Simulation summary

Rh2ScSi2 (space group I4/mmm); LDA; E_form -1.08 eV atom⁻¹
NiMoTa2 (space group P4/mmm); RPA@r2SCAN; E_form -0.13 eV atom⁻¹
Zn4Cd2SOTe4 (space group C2); PBEsol; E_form -0.49 eV atom⁻¹
Sr4CoAu (space group P4/mmm); rev-vdW-DF2; E_form -0.07 eV atom⁻¹
In6PN4Sb (space group P3m1); r²SCAN; E_form 0.02 eV atom⁻¹
NbTaSi2As2 (space group P4mm); PBEsol; E_form -0.64 eV atom⁻¹
GaV (space group Cmmm); HSE06 (remark: doubtful: it includes the strain energy of another functional's geometry); E_form -0.33 eV atom⁻¹
ZnCdGeS4 (space group I-4); vdW-DF-cx; E_form -0.66 eV atom⁻¹
In3AuBa (space group I4mm); optB86b-vdW; E_form -0.52 eV atom⁻¹
ZrLaNO2 (space group I212121); vdW-DF-cx; E_form -3.07 eV atom⁻¹
Mg4BeCdTe6 (space group Cm); PET-OMat-S (machine-learned potential); E_form -0.71 eV atom⁻¹
Cu2GeO3 (space group Cc); MACE-MPA-0+D3(BJ) (machine-learned potential); E_form -0.99 eV atom⁻¹